Calculated properties

| compound | system | functional | remark | result |
|---|---|---|---|---|
| α-cristobalite SiO2(101) with 4.9 single Si-OH groups per nm² | reaction Co(CO)3(NO) → Co(CO)2(NO)* + CO (neutral ligand's displacement), lateral cell area of 1.63 nm² | r2SCAN+rVV10 | not checked against measurements | ΔE‡ (from the adsorbed state) 1.40 eV; relative energy of the transition state (zero = separated reactants) 0.88 eV; reverse barrier from the adsorbed products 0.22 eV; effective energy barrier including the desorption step (largest climb from any state to any later state) 1.40 eV |
| bare β-Ga2O3(010) | etch step *OH + *OH → *O + H2O(g) (H2O forming from OH and a neighbouring OH; once the site has reacted with 2 HF), 1.37 nm² cell | rev-vdW-DF2//r2SCAN+rVV10 | not checked against measurements; a higher saddle may lie on the way; the initial surface may have a lower form; the saddle covers only a later part of the step; the surface is metastable, as it has a lower form | reaction barrier height 1.63 eV |
| β-Si3N4(0001) with a mixed termination of 6.0 NH2 nm⁻² and 6.0 NH nm⁻² | etch step (*N)2(*NH)SiF + HF(g) + H2O(g) → (*N)2SiF2···*NH2 + H2O(g) (HF adding across the Si-N back bond (to *NH), with H2O as the proton's relay; biaxially strained by -4%), 1.38 nm² slab model | HSE06-D3(BJ)//r2SCAN+rVV10 with a CCSD(T) cluster correction | r2SCAN+rVV10 missed its lab check on barriers; other bonds change too | barrier height ΔE‡ above the adsorbed pre-reaction complex 1.75 eV; transition state energy E_TS referenced to the free reactants 0.42 eV; reverse activation energy from an intermediate 0.92 eV; overall E_a (max. rise from any state to a later one, incl. desorption) 1.77 eV |
| otherwise clean GaN(11-20) surface | reaction H2(g) + C2H5* → H* + C2H6(g) (exchange with a surface group; the molecule's H atom bonds to the surface group's C atom, and the rest of the molecule stays on the surface) at a surface Ga atom, with an H-terminated N neighbour, 1.14 nm² supercell | rev-vdW-DF2//r2SCAN+rVV10 | not checked against measurements | ΔE‡ (from the adsorbed state) 1.07 eV; relative energy of the transition state (zero = separated reactants) 0.96 eV; reverse barrier from the adsorbed products 1.02 eV; effective energy barrier including the desorption step (largest climb from any state to any later state) 1.07 eV |
| fluorinated monoclinic ZrO2(-111), with 18.0 F per nm² | ligand transfer F* + SiCl(CH3)3 → Cl* + SiF(CH3)3, which hands Cl to a top Zr atom (originally bonded to 5 F and 3 O), 1.33 nm² cell | HSE06-D3(BJ)//r2SCAN+rVV10 | r2SCAN+rVV10 missed its lab check on barriers; a lower path may exist; the starting site has a lower form; the surface is metastable, as it has a lower form | barrier height measured from the adsorbed state 1.14 eV; apparent activation barrier relative to the separated reactants 0.43 eV; reverse barrier from the adsorbed products 1.09 eV |
| otherwise H-terminated Ge(001)-(2×1) | reaction Si2H5* + H* → SiH2* + SiH4(g) (elimination from an adsorbed fragment; the group's SiH3 leaves with the other site's H, and its Si atom bonds to that site) at neighbouring atoms of two dimers in one row (Ge-Si2H5 and Ge-H), lateral cell area of 2.56 nm² | HSE06-D3(BJ)//r2SCAN+rVV10 with a ωB97M-V cluster correction | not checked against measurements; a lower path may exist | forward activation energy 2.50 eV; reverse barrier from the adsorbed products 1.61 eV |
| NH2/H-terminated AlN(10-10) (one NH2 per surface Al, one H per surface N) | reaction N-H* + BCl3 → N-BCl2* + HCl (first ligand exchange), lateral cell size 0.93 nm² | r2SCAN+rVV10 | this method missed its lab check on barriers | intrinsic activation energy (adsorbed state to transition state) 0.28 eV; transition state energy E_TS referenced to the non-interacting reactants -1.45 eV; reverse activation barrier from an intermediate 0.22 eV |
| F/Si0.5Ge0.5(100)-(2×1) at a coverage of one F on each dimer atom | etch step (*Ge)(*Si)GeF2 + HF(g) → (*Si)GeF3 + *GeH (HF breaking the Ge-Ge back bond; once the site has reacted with 1 F2), the Ge atom with initial neighbours F 1.72 Å, F 1.78 Å, Si 2.40 Å, Ge 2.43 Å, cleaving its 2.43 Å bond, 1.22 nm² slab cell | HSE06-D3(BJ)//r2SCAN+rVV10 | r2SCAN+rVV10 missed its lab check on barriers; one random arrangement of the alloy | barrier height ΔE‡ above the adsorbed pre-reaction complex 2.12 eV; transition state energy E_TS referenced to the free reactants 1.68 eV; activation energy of the reverse reaction 1.46 eV |
| amorphous-phase GeSe2 | reaction Se-Se + HBr → Se-Br + H-Se of one molecule with one Se-Se bond, chosen typical bond 2.35 Å, attacked Se 1×Se + 1×Ge, leaving Se 1×Se + 1×Ge at 91° to the bond | rev-vdW-DF2 on r2SCAN+rVV10 geometries | barely checked against measurements; a learned potential made the glass; probably about 0.2 eV too low, to judge by coupled cluster on molecules | reaction barrier measured from the molecule's most stable state beside the bond 1.06 eV |
| clean adatom-covered Si(111)-(2×2) surface | reaction SiH2Br2(g) → SiH2Br* + Br* (dissociative adsorption; SiH2Br goes to the Si rest atom and Br to the Si adatom) at an adatom and the nearest rest atom (bare Si and bare Si), lateral cell area of 1.54 nm² | r2SCAN+rVV10 | this method missed its lab check on barriers; a lower path may exist | ΔE‡ (from the adsorbed state) 0.35 eV; relative energy of the transition state (zero = separated reactants) -0.13 eV; reverse reaction barrier 2.13 eV; maximum uphill energy along the reaction pathway, from any state to any later one 0.35 eV |
| LaCl3(10-10) | ligand transfer Cl* + Hhfac → hfac* + HCl, which hands hfac to a top La atom (originally bonded to 8 Cl), 1.96 nm² cell | r2SCAN+rVV10 | this method missed its lab check on barriers | barrier height measured from the adsorbed state 0.62 eV; apparent activation barrier relative to the separated reactants -0.35 eV; reverse barrier from the adsorbed products 0.08 eV; overall activation barrier including product desorption (maximum energy increase from any state to a subsequent one) 0.78 eV |
| amorphous HfO2 surface with 6.7 OH groups per square nanometer | reaction O-AlCl2* + H2O → O-AlCl(OH)* + HCl (co-reactant's ligand exchange; following O-H* + AlCl3 → O-AlCl2* + HCl; the grafted Al is bonded to one O and one OH of the surface), lateral cell size 1.19 nm² | RPBE//r2SCAN+rVV10 | r2SCAN+rVV10 missed its lab check on barriers; a lower path may exist; one patch of a glass that a learned potential made; the barrier may be largely the molecule's release from another site | intrinsic activation energy (adsorbed state to transition state) 0.61 eV; transition state energy E_TS referenced to the non-interacting reactants 0.53 eV; reverse barrier from the adsorbed products 0.24 eV; overall E_a (max. rise from any state to a later state, incl. desorption) 0.61 eV |